Computed values

Compound & Symmetry & Functional & Remark & Largest atomic spin magnetic moment [Bohr magnetons] \\
\hline
CdMnS$_{2}$ & P3m1, #156 & PBEsol & not the ground state & 4.287 \\